compound; space group; method; result
AuCu4Mg4; I4/mmm; SevenNet-l3i5 (machine-learned potential); "elastic constant C44 39.50 GPa; highest zone-centre vibration of the computed cell 357.8 cm⁻¹; Poisson's ratio (Hill average) 0.371; longitudinal speed of sound in a polycrystal 4.101 km/s; transverse speed of sound in a polycrystal 1.855 km/s; elastic Debye temperature 248.3 K"
InHgTeI; P3m1; MACE-MPA-0+D3(BJ) (machine-learned potential); "elastic constant C44 8.62 GPa; Poisson's ratio (Hill average) 0.273"
HfRb4Te4; I-42m; PET-MAD-S 1.6 (machine-learned potential); "elastic constant C44 3.68 GPa; Poisson's ratio (Hill average) 0.307; longitudinal speed of sound in a polycrystal 2.315 km/s; transverse speed of sound in a polycrystal 1.222 km/s; elastic Debye temperature 113.9 K"
AuTiZr2; P4/mmm; PET-OMAD-S (machine-learned potential); "elastic constant C44 64.35 GPa; Poisson's ratio (Hill average) 0.345; longitudinal speed of sound in a polycrystal 4.202 km/s; transverse speed of sound in a polycrystal 2.041 km/s; elastic Debye temperature 254.3 K"